| Compound | Space group | Case | expt. | Method | Remark | Result |
|---|---|---|---|---|---|---|
| Co3Ni2Si10 | R-3m | - | - | r2SCAN+rVV10 | - | N(E) within ~0.4 eV of E$_F$ 0.211 states/eV per atom |
| Ta2WMoP4 | Amm2 | Te substituting for P (next to 1 Mo, 4 Ta and 1 W), 1 in 12 | - | r²SCAN | - | N(E) within ~0.4 eV of E$_F$ 0.326 states/eV per atom |
| Heusler AlRu$_2$Ti(110) | - | 12.8 Å film | - | MACE-MPA-0 (machine-learned potential) | - | specific surface energy 2.46 J m⁻² |
| NiAl | Pmmn | - | NiAl (Pm-3m): density 5.86 g/cm³ | PBE | - | lattice constant a 2.737 Å; length of lattice vector b 3.619 Å; lattice constant c 5.099 Å; crystal density 5.633 g/cc; mean distance to the closest neighbouring atom 2.467 Å; smallest interatomic separation 2.467 Å |
| Hf2SSeTe2 | Cm, monoclinic | S-site As (site 2 of 2), 1 in 4 | - | PBE+D3(BJ) | - | lattice constant a 26.25 Å; length of lattice vector b 3.765 Å; lattice constant c 6.517 Å; avg. dopant–NN distance (3 neighbors) 2.628 Å; ΔV/V (per-atom volumes) -0.260 % |
| BiSbSeSTe | - | two-dimensional (2D) nanosheet | - | r²SCAN | - | E$_{vac}$ − E$_{VBM}$ 6.00 eV |
| ScGaCu$_2$O$_4$ | P$\bar{3}$m1 | Zn substitutional on Ga, 1 in 4 | - | PBEsol | - | lattice constant a 3.107 Å; lattice constant c 11.36 Å; avg. dopant–NN distance (6 neighbors) 2.117 Å; ΔV/V (per-atom volumes) 0.747 % |
| TiSn2Se6 | P-3m1 | Bi substituting for Sn, 1 in 8 | - | PBE+D3(BJ) | - | lattice constant a 3.765 Å; lattice constant c 17.81 Å; avg. dopant–NN distance (6 neighbors) 2.827 Å; ΔV/V (per-atom volumes) 0.317 % |
| FeNb$_4$Si | P4/mcc | Sn substitutional on Si, 1 in 4 | - | r2SCAN+rVV10 | - | N(E) within ~0.4 eV of E$_F$ 0.917 states/eV per atom |
| Sb$_4$S$_3$Se$_3$ | Pmn2$_1$ | - | - | r2SCAN+D3(BJ) | - | electron band mass 0.39 m0 |
| SnMnGe(100) | P4/nmm | 6.5 Å film | - | WC | not the ground state | N(E) within ~0.2 eV of E$_F$ 0.673 states/eV per atom; spin polarisation in the vicinity of the Fermi level -20.43 %; largest local spin magnetic moment μ$_{spin}$ 2.940 μ_B |
| AlGaNP | Pmm2 | O substitutional on P, 25% O | - | PBEsol | - | N(E) within ~0.4 eV of E$_F$ 0.120 states/eV per atom |
| Ge3Si5 | Pm | neutral Si interstitial, 32-atom cell, Ge-rich | - | WC | doubtful: it includes the strain energy of another functional's geometry | E$_f$ 3.40 eV |
| TiNiS2 | Imm2 | (010) surface, 16.9 Å film | - | LDA | - | calculated bandgap energy 0.00 eV |
| Ni$_2$SbTe$_2$ | P6$_3$/mmc | - | - | PBE | - | N(E) within ~0.4 eV of E$_F$ 0.532 states/eV per atom |
| Pt$_3$V(111) | Pm$\bar{3}$m | 13.6 Å film | - | r²SCAN | - | net spin moment 0.29 Bohr magnetons per atom |
| PZT 50/50(010) | Amm2 | 12.0 Å film | - | HSEsol | - | E$_{vac}$ − E$_{VBM}$ 6.24 eV |
| MoWSi$_4$(100) | C2/m | 15.7 Å film | - | MACE-MPA-0 (machine-learned potential) | - | specific surface energy 2.22 J m⁻² |
| TiTa$_2$C$_3$ | P$\bar{3}$m1 | - | - | PET-OMat-S (machine-learned potential) | - | V/N 10.9 Å^3/atom |
| SnCuO$_2$ | P4mm | two-dimensional (2D) nanosheet, 2 layers | - | LDA | doubtful | cleavage energy E$_{cl}$ 0.48 J m⁻² |
| TaS2 | R-3m | sheet, 2 layers | - | PBE+D3(BJ) | - | mean distance to the closest neighbouring atom 2.468 Å; vertical height h between the lowest and highest atoms 9.060 Å; average interlayer distance d 5.970 Å |
| lanthanum yttrium oxide(11$\bar{2}$0) | P3m1 | 7.6 Å film | - | HSE06@PBE | - | calculated bandgap energy 4.27 eV |
| Ni$_2$Pd$_2$PtCoFe$_6$ | Cm | - | - | r²SCAN | - | net spin moment 1.80 Bohr magnetons per atom |
| Ge$_5$Si$_3$ | R3m | neutral native Si interstitial, 32-atom cell | - | GFN1-xTB (tight binding) | - | calculated occupied-unoccupied gap 0.000 eV |